We ran r2SCAN+rVV10//rev-vdW-DF2 on AlH3(N(CH3)3) adsorbed on Al-terminated θ-CuAl2(001) precovered with 1.1 dmap per nm² (1.83 nm² cell, dmap: 1-dimethylamino-2-propoxide) (remark: the same calculation in rev-vdW-DF2 missed its lab check on clean surfaces; the surface itself rearranges; the clean surface's cell may differ in width) and found that its change in adsorption energy from the clean surface (positive if weaker) is 0.22 eV. We ran r2SCAN+rVV10//rev-vdW-DF2 on the SiCl4 adsorbate on the Si/Ti-terminated Ti5Si3(0001) facet (remark: the same calculation in rev-vdW-DF2 missed its lab check; run without spin, with rev-vdW-DF2's change with spin added; the program warned about an electronic state; some starts fell apart, so it may be short-lived) and found that its adsorption energy (negative if bound) is -2.31 eV and its formation energy (against HCl(g), SiH4(g) and H2(g)) is -5.64 eV.